With DFT-HSE06, we obtain for a (100)-oriented Zr₃TiN₄ surface (I4/mmm, tetragonal) (4.5 Å film) an electron work function of 2.36 eV.